First-principles data

compound & symmetry & case & theory & substitution energy [eV] \\
\hline
monoclinic ordered Zr0.25Ti0.75Ge0.75Si1.25 & No. 3 & Al_Ge (next to 2 Ge, 7 Si, 3 Ti and 2 Zr), 1 in every 9 substituted & PET-OMAD-S (machine-learned potential) & 0.38 \\